| formula | symmetry | theory | volume per atom [A^3/atom] |
|---|---|---|---|
| CsKMg<sub>2</sub>SbAs | Imm2, no. 44 | PBEsol | 31.5 |
| Ag<sub>2</sub>HgSiS<sub>3</sub>Te | Cm, no. 8 | LDA | 22.7 |